* Ir [Fm-3m], under equibiaxial tensile strain in the (100) plane, relaxed along the normal: DFT-r2SCAN distance between the Ir-Ir neighbours that the load stretches most (at 0% biaxial strain) 2.718 Å, distance between the Ir-Ir neighbours that the load stretches most (at 0.8% biaxial strain) 2.739 Å, distance between the Ir-Ir neighbours that the load stretches most (at 2% biaxial strain) 2.772 Å, distance between the Ir-Ir neighbours that the load stretches most (at 4% biaxial strain) 2.826 Å, distance between the Ir-Ir neighbours that the load stretches most (at 6% biaxial strain) 2.881 Å